First-principles data

Calculations on B₃CaHO₆ (Pna2₁) with r²SCAN shifted to the HSE06 gap yield a refractive index n_a at 589 nm of 1.64, a refractive index along the b axis at 589 nm of 1.63 and an index of refraction for c-polarized light (589 nm) of 1.61. As measured, B3CaHO6 (phase not stated) has a refractive index of 1.65 (at 589 nm, greatest principal value).

Calculations on Na3AcSc2Te6 (C2/m) with r²SCAN+rVV10 yield an electric field gradient V_zz at Sc of -0.25 ×10²¹ V/m², a quadrupole asymmetry parameter for scandium of 0.27, an absolute value of the nuclear quadrupole coupling constant of scandium of 1.31 MHz, a maximum scandium nuclear quadrupole resonance (NQR) frequency of 0.278 MHz, an electric field gradient V_zz at Ac of 6.54 ×10²¹ V/m² and a quadrupole asymmetry parameter for actinium of 0.12.

Calculations on SrGe(PO4)2 (C2/m) with r2SCAN meta-GGA yield an electric field gradient V_zz at Sr of -7.85 ×10²¹ V/m², a quadrupole asymmetry parameter for strontium of 0.22, an absolute value of the nuclear quadrupole coupling constant of strontium of 57.9 MHz, a maximum strontium nuclear quadrupole resonance (NQR) frequency of 9.61 MHz, an electric field gradient V_zz at Ge of -3.81 ×10²¹ V/m² and a quadrupole asymmetry parameter for germanium of 0.32.

With r2SCAN meta-GGA, we obtain for VCr2Mn (F-43m) an unscreened plasma frequency of 2.49 eV, an rms electron group velocity at E_F of 4.19 ×10⁵ m/s, a ρ_0 × λ of 35.8 ×10⁻¹⁶ Ω m² and a spin polarisation of the current of 70 %.

With r²SCAN+U, we obtain for Cs₂Cu₃F₁₂Th (C2) an atomic volume of 16.8 Å³ per atom.

Calculations on Ga₃Mg₂Pd (P6₃/mmc) with r2SCAN meta-GGA yield a worst-axis resistivity scaling figure of merit ρ_0 × λ of 17.1 ×10⁻¹⁶ Ω m².

With r2SCAN meta-GGA, we obtain for chromium(III) telluride (P-31c) (remark: metallic, and in good metals electrons carry most of the heat) a bulk/shear modulus ratio of 1.54, a speed of sound (longitudinal) of 3.64 km/s, a v_t of 2.14 km/s, a v_m of 2.37 km/s, a T_Debye of 239 K and a minimal lattice thermal conductivity (k_min) of 0.51 W/mK.

With r²SCAN+rVV10, we obtain for AsBr₂Gd₂ (P-3m1) a calculated bandgap of 0.00 eV.